Simulation summary

the NiPt5(010) surface in Cmmm, no. 65 (11.6 Å film) was studied in PBEsol, where its DOS within ~0.2 eV of EF equals 1.646 states/eV per atom, its spin polarization around the Fermi energy equals -32.71 % and its largest on-site spin moment equals 0.759 Bohr magnetons.

In4La3Mg2 in C2/m, no. 12 was studied in r2SCAN+D3(BJ), where its DOS within ~0.2 eV of EF equals 0.561 states/eV per atom.

Within PBEsol, the CaNiSi2(001) surface in Cmcm, no. 63 (5.8 Å film) (remark: doubtful) is found to have a DOS within ~0.2 eV of EF of 0.691 states/eV per atom.

The (10-10) surface of Mn5Si in P-62m (14.7 Å film) was studied in PBEsol (remark: doubtful), where its DOS within ~0.2 eV of EF equals 0.908 states/eV per atom, its spin polarization around the Fermi energy equals -7.08 % and its largest on-site spin moment equals 2.877 Bohr magnetons.

A (001) surface slab of GeSbY2 (about 8 Å thick (on the ordered crystal's own axes)) was studied in r²SCAN, where its DOS within ~0.2 eV of EF equals 0.341 states/eV per atom.

Within AM05, the (110) surface of MnPd2In in Fm-3m (4.5 Å film) (remark: doubtful) is found to have a DOS within ~0.2 eV of EF of 0.568 states/eV per atom.

Within r2SCAN+rVV10, the BaFe2H6(10-11) surface in P6/mmm, no. 191 (9.2 Å film) is found to have a DOS within ~0.2 eV of EF of 0.131 states/eV per atom, a spin polarization around the Fermi energy of -1.72 % and a largest on-site spin moment of 2.670 Bohr magnetons.

Within WC, the (11-20) surface of W2MoCrN4 in P-6m2 (5.6 Å film) is found to have a DOS within ~0.2 eV of EF of 0.579 states/eV per atom.

the IrMg4Rh3(10-10) surface in R-3m, no. 166 (3.8 Å film) was studied in HSE06, where its DOS within ~0.2 eV of EF equals 0.526 states/eV per atom.

NpTe in Fm-3m was studied in r²SCAN, where its DOS within ~0.2 eV of EF equals 2.469 states/eV per atom, its avg. Fermi velocity vF equals 1.125 10⁵ m/s, its spin polarization around the Fermi energy equals 84.99 % and its largest on-site spin moment equals 4.215 Bohr magnetons.

Within WC, the CoFe3Ni6(010) surface in P2_1/m, no. 11 (8.0 Å film) is found to have a DOS within ~0.2 eV of EF of 0.963 states/eV per atom, a spin polarization around the Fermi energy of -64.32 % and a largest on-site spin moment of 2.992 Bohr magnetons.

the Cr5V4(110) surface in I4/mmm, no. 139 (6.1 Å film) was studied in HISS, where its DOS within ~0.2 eV of EF equals 0.674 states/eV per atom.

The (110) surface of MgY2Au in P4/mmm (5.2 Å film) was studied in mBEEF, where its DOS within ~0.2 eV of EF equals 1.157 states/eV per atom.

A (100) surface slab of Ag3Au4Pd (about 10 Å thick ({110} on the underlying tetragonal axes)) was studied in HSE06, where its DOS within ~0.2 eV of EF equals 0.194 states/eV per atom.

Fe3Si4 in C2/m, no. 12 was studied in LDA+SOC, where its DOS within ~0.2 eV of EF equals 0.985 states/eV per atom, its largest on-site spin moment equals 0.899 Bohr magnetons and its maximum magnitude of the site-projected orbital moment equals 0.037 Bohr magnetons.

the CoFeZn(110) surface in I4mm, no. 107 (10.1 Å film) was studied in HISS, where its DOS within ~0.2 eV of EF equals 0.221 states/eV per atom and its spin polarization around the Fermi energy equals 17.83 %.